Compound  Space group  System  Theory  Remark  Formation energy [eV]
ordered Ta0.125Nb0.875N  Fmm2, no. 42  neutral missing N atom (VN) (site 3 of 3), 32-atom cell, from the pure elements  DFT-PBEsol  -  4.86
NaCrN2  I-42d, no. 122  neutral missing Na atom (VNa), 32-atom cell, from the pure elements  WC  doubtful: it includes the strain energy of another functional's geometry  1.67
CuAl7  P2/m, no. 10  neutral missing Cu atom (VCu), 32-atom cell, Al-rich  PET-MAD-S 1.6 (machine-learned potential)  -  0.77
NbMo3S7Se  P3m1, no. 156  neutral antisite Nb on the Mo sublattice (NbMo) (site 2 of 3), 36-atom cell, from the pure elements  rev-vdW-DF2  doubtful: it includes the strain energy of another functional's geometry  -0.65
zinc chromite (ZnCr2O4)  I41/amd, no. 141  neutral Li in an interstitial position (Li_i), 28-atom cell, from the pure elements  DFT-r2SCAN  doubtful: it includes the strain energy of another functional's geometry  1.35
ordered Sc0.5Al0.5N  R3m, no. 160  neutral Al self-interstitial (Al_i), 28-atom cell, from the pure elements  MACE-MPA-0 (machine-learned potential)  -  1.86
CoNiCu4  R-3m, no. 166  neutral antisite Ni on the Co sublattice (NiCo), 24-atom cell, from the pure elements  PET-OMat-S (machine-learned potential)  -  -0.66
ZrCl3  P63/mcm  neutral Cl vacancy, 24-atom cell, Zr-rich  PBE+D3(BJ)  -  1.85
Ba2SrTi3O9  P4mm, no. 99  neutral missing O atom (VO) (site 6 of 6), 30-atom cell, from the pure elements  DFT-PBE  doubtful: it includes the strain energy of another functional's geometry  4.91
NiCuSb2  P-3m1, no. 164  neutral antisite Cu on the Ni sublattice (CuNi), 36-atom cell, from the pure elements  vdW-DF-cx  doubtful: it includes the strain energy of another functional's geometry  0.69
MnB2  P6/mmm  neutral B vacancy, 24-atom cell, B-rich  revTPSS  doubtful: it includes the strain energy of another functional's geometry  0.79
Ge5C  I-4m2  neutral Ge vacancy (site 1 of 3), 30-atom cell, Ge-rich  DFT-PBEsol  -  0.32
ordered Ga0.5Al0.5Sb  R3m, no. 160  neutral missing Sb atom (VSb) (next to 3 Al and 1 Ga), 28-atom cell, from the pure elements  DFT-PBEsol  doubtful  3.24
GaInAsSb  Pmm2  neutral Ga vacancy, 32-atom cell, from the pure elements  DFT-PBEsol  -  2.24
boron nitride (BN)  P-6m2, no. 187  neutral Li in an interstitial position (Li_i), 48-atom cell, B-rich  rev-vdW-DF2  -  1.95
alpha′-Ag3In  Pm-3m  neutral C interstitial, 32-atom cell, In-rich  MACE-MPA-0 (machine-learned potential)  -  3.80
ordered In0.2Al0.8N  R3m, no. 160  neutral missing In atom (VIn), 40-atom cell, from the pure elements  MACE-MPA-0 (machine-learned potential)  -  4.68
Ga3Al2NP4  Cm, no. 8  neutral Ga self-interstitial (Ga_i), 30-atom cell, from the pure elements  PET-OMat-S (machine-learned potential)  -  0.68
beta-silicon nitride  P63/m, no. 176  neutral H in an interstitial position (H_i), 28-atom cell, N-rich  DFT-PBEsol  doubtful: it includes the strain energy of another functional's geometry  3.23
In3AlO6  R3  neutral In-on-Al antisite, 40-atom cell, from the pure elements  DFT-PBE  -  3.81
four-layer hexagonal barium ruthenate  -  neutral missing Ru atom (VRu), 40-atom cell, from the pure elements  DFT-PBEsol  -  1.87
PbSiGe2  R3m, no. 160  neutral missing Pb atom (VPb), 28-atom cell, from the pure elements  DFT (LDA)  doubtful: it includes the strain energy of another functional's geometry  0.45
Cu2TlTe2  I4/mmm, no. 139  neutral antisite Tl on the Te sublattice (TlTe), 25-atom cell, from the pure elements  rSCAN  doubtful: it includes the strain energy of another functional's geometry  1.12
TiMoCo6  P-6m2  neutral H interstitial, 24-atom cell, from the pure elements  DFT-r2SCAN  -  0.06
ordered Zr0.5Ti0.5N  R-3m, no. 166  neutral missing Ti atom (VTi), 28-atom cell, from the pure elements  DFT-PBEsol  -  3.49
VSiC2  P3m1, no. 156  neutral C self-interstitial (C_i), 32-atom cell, from the pure elements  DFT-PBE  doubtful: it includes the strain energy of another functional's geometry  1.72
Te2Se7  P1, no. 1  neutral missing Se atom (VSe) (site 5 of 7), 36-atom cell, Te-rich  PBE+D3  -  1.18
Ba2ZrHfO6  P4/mmm  neutral O vacancy (next to 2 Zr), 30-atom cell, from the pure elements  rev-vdW-DF2  doubtful: it includes the strain energy of another functional's geometry  6.97
ZrTiN2O  Cc  neutral N vacancy (site 2 of 2), 30-atom cell, from the pure elements  DFT (LDA)  doubtful: it includes the strain energy of another functional's geometry  3.47
ordered Nb3Al0.5In0.5  Pm-3, no. 200  neutral missing Al atom (VAl), 32-atom cell, from the pure elements  DFT-PBEsol  -  4.24
HfMoN2  P-6m2, no. 187  neutral missing Mo atom (VMo), 32-atom cell, from the pure elements  DFT-r2SCAN  doubtful: it includes the strain energy of another functional's geometry  -0.39
AlB2-type titanium diboride  P6/mmm, no. 191  neutral missing B atom (VB), 24-atom cell, B-rich  MACE-MPA-0 (machine-learned potential)  -  2.77